DFT results

crystal & symmetry & case & theory & remark & result \\
\hline
indium monobismuthide & P4/nmm & +0.8% (110) biaxial strain & r2SCAN+D3(BJ) & doubtful: the k-mesh, or the interpolation on it, may be too coarse & density of states within about 0.2 eV of the Fermi level 0.235 states/eV per atom; mean Fermi velocity 5.971 10⁵ m/s \\
LaSe$_5$ & Cmcm & - & r2SCAN+D3(BJ) & - & volume 28.9 Å³/atom \\